formula; case; method; remark; computed mean energy of the lowest minority-spin Tl p level in the gap (above the valence band edge) [eV]; computed bottom of the lowest minority-spin Tl p level in the gap (above the valence band edge) [eV]; computed top of the lowest minority-spin Tl p level in the gap (above the valence band edge) [eV]; filling of the lowest minority-spin Tl p level in the gap [%]; share on Tl of the lowest minority-spin Tl p level in the gap [%]
3C-SiC crystal (F-43m) with 1.5×10²¹ thallium atoms per cubic centimeter incorporated on 3.12% of its carbon sites; periodic array of neutral dopants, at the undoped r2SCAN lattice, no spin-orbit coupling; HSE06 on r2SCAN geometries; not checked against measurements; 1.74; 1.74; 1.74; 100; 31